Formula; Symmetry; Method; Bulk modulus B_0 [GPa]
NbTaSiGe; Pmmm; PET-MAD-S 1.6 (machine-learned potential); 159